Calculated properties

| Compound | Space group | Case | Theory | Remark | Result |
|---|---|---|---|---|---|
| nickel disilicide | #225 | substitutional Os impurity at the Ni site | optB86b-vdW on r2SCAN geometries | not checked against measurements | solution energy of Os relative to bulk Os and bulk Ni -0.02 eV |
| amorphous In-Ga-O with In:Ga = 1:2 | - | Ga atom (bonded to 5 O; 2.64 Å from the defect) at an O vacancy holding two H (charge +2; as one H on metal and a hydroxyl; the missing O was bonded to 3 Ga; nearest metals Ga at 1.8 Å, Ga at 2.3 Å, Ga at 2.7 Å, Ga at 3.0 Å and Ga at 3.0 Å) | LAK on r2SCAN geometries | such values missed their lab check; a learned potential made the glass; the sign means little, as η is near 1 | ⁷¹Ga quadrupolar coupling constant C_Q 8.5 MHz |
| bond-breaking step that turns adsorbed HfNBr$_3$ into adsorbed HfNBr$_2$ plus bromine adatom on Hf/N-terminated HfN(100) | - | - | optB88-vdW//rev-vdW-DF2 | this method puts whole depositions too far uphill | ΔE of reaction with adsorbates at infinite separation 0.29 eV |
| Si(111), with one F on each top Si atom | - | Cl atom (in BCl2; bonded to B; one of 2 alike) of reacted BCl3 (split into BCl2F (with F from the slab, with no bond to the surface) and Cl (on Si)), coverage 0.87 per nm² | HSE06 ΔSCF on r2SCAN+rVV10 geometries | not checked against measurements; an idealized termination; other products may be lower | Cl 2p3/2 BE shift (reference: Cl attached to B in BCl$_3$ vapor) -0.77 eV |
| rutile-phase GeO$_2$ (space group P42/mnm) with 4.17% of the Ge atoms replaced by Hf (1.5×10²¹ cm⁻³) | - | non-SOC calculation, ordered array of neutral impurities, host at its undoped r2SCAN lattice constants | r2SCAN | the same calculation in HSE06 missed its lab check | calculated energy gap change due to doping, between the band edges of host character 0.221 eV |
| InGaZnO4 | P2/m | vacancy of In next to interstitial H, with its cations ordered, on the In site with 6 O neighbours at a mean 2.19 Å, net spin 1 μB at charge +1 and 0 μB at charge 0 | HISS | one charge is never the lowest (negative U); this method missed its lab check | (+1/0) defect level above the top of the valence band 1.99 eV; (+1/0) defect level below the bottom of the conduction band 2.05 eV |
| a-SiO$_2$ with 4.1 surface OH sites per nm² | - | band of the C-C stretch of CH bonded to two C and Hf (the lower in wavenumber of 2 such; one mode per cell) at the reacting site before the step O-H* + O-Hf(C5H5)(NMe2)2* → (O)2Hf(C5H5)(NMe2)* + HNMe2 (earlier: HfCp(NMe2)3 binds at O-H and loses NMe2 as HNMe2), cell covering 1.5 square nanometres | PBEsol | not checked against measurements; one small patch, and a learned potential made the glass; rough, from few k-points | IR band intensity per simulation cell (sum over both field directions parallel to the surface) 0.1 km/mol |
| layered hexagonal phase of AlN containing gallium at 4.17% and gadolinium at 4.17% of the cation sites, constrained to stay flat | - | fully relaxed, single Al$_{44}$Ga$_2$Gd$_2$N$_{48}$ SQS | HSE06 on r2SCAN+rVV10 geometries | this method missed its lab check; 4f levels left out | calculated band gap (counting any defect levels) 4.19 eV |
| amorphous In-Zn-O with In:Zn = 2:1 | - | O atom (bonded to 4 In; 3.43 Å from the defect) at an O vacancy (charge 0; the missing O was bonded to 4 In; nearest metals In at 1.7 Å, In at 2.4 Å, In at 2.5 Å, In at 2.8 Å and Zn at 3.7 Å) | r2SCAN | such values missed their lab check; a learned potential made the glass; includes a lasting rearrangement of the glass | ¹⁷O quadrupole coupling C_Q (eQV_zz/h) -2.76 MHz; EFG tensor asymmetry 0.85 |
| amorphous oxide with a metal composition of In:Ga:Zn = 4:2:3 | - | O atom (bonded to 2 In and 1 Ga; to 2 In, 1 Ga and 1 Zn without the defect; 2.71 Å from the defect) at interstitial H (charge -1; as H on metal; nearest metals Zn at 1.6 Å, In at 2.0 Å, Zn at 2.7 Å, Zn at 2.8 Å and Zn at 3.1 Å) | r2SCAN | not checked against measurements; a learned potential made the glass; usually not the lowest form at this charge; includes a lasting rearrangement of the glass; without the cell's charged background, about 0.2 eV higher per unit of positive charge; with the core hole its sign may differ | initial-state O 1s core-level binding energy shift relative to the O average in the defect-free film 0.07 eV; ΔE$_B$(O 1s, initial state) with respect to the same site in the defect-free cell -0.20 eV |
| amorphous oxide with a metal composition of In:Ga:Zn = 4:1:1 | - | O atom (bonded to 3 In and 1 Zn; 3.05 Å from the defect) at an O vacancy with one H 4.1 Å away (charge -1; as H on metal; the missing O was bonded to 3 In and 1 Ga; the metals nearest to the vacant site are In at 1.6 Å, In at 1.7 Å, In at 2.5 Å, In at 3.3 Å and In at 3.4 Å) | HSE06 on r2SCAN geometries | such values missed their lab check; a learned potential made the glass; it may ionize in a larger cell; metals trap two of the electrons, and in HSE06 such forms are almost never as stable as charge +1 | ¹⁷O quadrupole coupling C_Q (eQV_zz/h) -2.70 MHz |
| (Be, O)-codoped rock-salt Al$_{0.75}$Sc$_{0.25}$N with 8.33% of the cations replaced by Be and 8.33% of the anions by O | - | fully relaxed, single Al$_{32}$Sc$_{12}$Be$_4$N$_{44}$O$_4$ SQS | HSE06 on r2SCAN+rVV10 geometries | the same calculation in r2SCAN+rVV10 missed its lab check | energy relative to the wurtzite phase 169.6 meV per formula unit |